First-principles data

## amorphous HfO2 with 6.7 OH per nm², I atom (bonded to Hf; accepting an H bond from O; one of 3 alike) of intact adsorbed HfI4, coverage 0.84 per nm²
PBEsol ΔSCF on r2SCAN+rVV10 geometries results
remark: its lab check passed, but had no case like this; one small patch, and a learned potential made the glass
I 3d5/2 XPS peak position on a binding-energy scale zeroed at the adsorbate-free surface's vacuum level and calibrated with one measured line: 623.50 eV

## clean Ir(111), I atom (in I2Ti; bonded to Ti, and to Ir of the surface; one of 2 alike) of reacted TiI4 (split into I2Ti (on Ir) and 2 × I (on Ir)), coverage = 0.98/nm2
PBEsol ΔSCF on r2SCAN+rVV10 geometries results
remark: its lab check passed, but had no case like this; other products may be lower
I 3d5/2 binding energy (referenced to the Fermi level, calibrated to one measured line): 619.54 eV

## Si(100)-(2×1), with one Cl on each dimer atom, I atom (bonded to Si of the surface) of reacted SiH2I2 (split into ClH2ISi (with Cl from the slab, with no bond to the surface) and I (on Si)), coverage 0.85 per nm²
HSE06 ΔSCF on r2SCAN+rVV10 geometries results
remark: its lab check passed, but had no case like this; other products may be lower
I 3d5/2 XPS peak position on a binding-energy scale zeroed at the adsorbate-free surface's vacuum level and calibrated with one measured line: 625.02 eV

## Ru(0001), with a quarter layer of O in hcp hollows (2×2), I atom (bonded to C, and to Ru of the surface) of intact adsorbed EtI, coverage 0.99 per nm²
RPBE ΔSCF on r2SCAN+rVV10 geometries results
remark: its lab check passed, but had no case like this
I 3d5/2 binding energy (referenced to the Fermi level, calibrated to one measured line): 620.29 eV

## a-InGaZnO4 (6.9 OH/nm²), I atom (bonded to In of the surface; accepting 2 H bonds from O) of reacted SiH2I2 (split into SiH2 (on O), I (on Zn) and I (on In)), coverage = 0.86/nm2
HSE06 ΔSCF on r2SCAN+rVV10 geometries results
remark: its lab check passed, but had no case like this; one small patch, and a learned potential made the glass; the surface is metastable, as it has a lower form; other products may be lower
I 3d5/2 XPS peak position on a binding-energy scale zeroed at the adsorbate-free surface's vacuum level and calibrated with one measured line: 624.54 eV

## α-cristobalite SiO2(101) with 4.9 single silanols per nm², I atom (in HHfI2O; bonded to Hf; one of 2 alike) of the adsorbed product of the step O-HfI3* + H2O → O-HfI2(OH)* + HI (earlier: HfI4 binds at O-H and loses I as HI), coverage 0.61 per nm²
r2SCAN ΔSCF on r2SCAN+rVV10 geometries results
remark: its lab check passed, but had no case like this; the product may have lower forms
I 3d5/2 XPS peak position on a binding-energy scale zeroed at the adsorbate-free surface's vacuum level and calibrated with one measured line: 625.32 eV

## β-Si3N4 (0001) with surface densities of 6.0 nm⁻² for NH2 and 6.0 nm⁻² for NH, I atom (in HfI3; bonded to Hf; accepting an H bond from N; one of 3 alike) of the adsorbed product of the step N-H* + HfI4 → N-HfI3* + HI, coverage = 0.67/nm2
PBEsol ΔSCF on r2SCAN+rVV10 geometries results
remark: its lab check passed, but had no case like this; the product may have lower forms
I 3d5/2 XPS peak position on a binding-energy scale zeroed at the adsorbate-free surface's vacuum level and calibrated with one measured line: 622.50 eV

## clean (110) surface of NiAl, I atom (bonded to 2 Ni and 2 Al of the surface) of reacted TiI4 (split into I3Ti (on Ni) and I (on Al and Ni)), coverage = 1.08/nm2
RPBE ΔSCF on r2SCAN+rVV10 geometries results
remark: its lab check passed, but had no case like this; other products may be lower
I 3d5/2 binding energy (referenced to the Fermi level, calibrated to one measured line): 619.95 eV